## Sc5Co2(100) surface in C2/c, no spin
r2SCAN meta-GGA results
workfunction: 2.81 eV

## Ti3InB(110) surface in Pm-3m
r2SCAN meta-GGA results
workfunction: 2.95 eV

## L12 ScAl3 in Pm-3m, (110) surface
r2SCAN meta-GGA results
workfunction: 4.00 eV

## PtO in P42/mmc, (211) surface
r2SCAN meta-GGA results
workfunction: 5.93 eV

## Sr2Ga(201) surface in C2/m
r2SCAN+rVV10 results
workfunction: 2.45 eV

## A15 Zr3Au(310) surface
r2SCAN+rVV10 results
workfunction: 3.71 eV

## Co2FeSi(331) surface in Fm-3m
r2SCAN meta-GGA results
workfunction: 4.37 eV

## Hf2NiAs(100) surface in P2_1/m, no spin
r2SCAN+rVV10 results
workfunction: 4.32 eV

## HfTcB2(210) surface in Pnma
r2SCAN meta-GGA results
workfunction: 4.51 eV

## CaCu4P2(0001) surface in R-3m
r2SCAN meta-GGA results
workfunction: 3.75 eV

## ScTaOs2(211) surface in Fm-3m
r2SCAN meta-GGA results
workfunction: 3.74 eV

## Ni5GaAl2(110) surface in Cmmm, no spin
r2SCAN meta-GGA results
workfunction: 4.75 eV

## KNi2Ga9(20-21) surface in P-62m, no spin
r2SCAN meta-GGA results
workfunction: 3.98 eV

## Ca2ScO3(01-11) surface in P-3m1
r2SCAN+rVV10 results
workfunction: 3.16 eV

## Au3TiTe4(100) surface in P-43m
r2SCAN+rVV10 results
workfunction: 4.97 eV

## La2GeS(001) surface in I4_1/amd
r2SCAN meta-GGA results
workfunction: 3.23 eV